Benchmark for Cu4FeGe2S7 (C2)

Density: calculated: r²SCAN 4.4 g/cm³ | measured: 4.35 g/cm³ (monoclinic, X-ray density)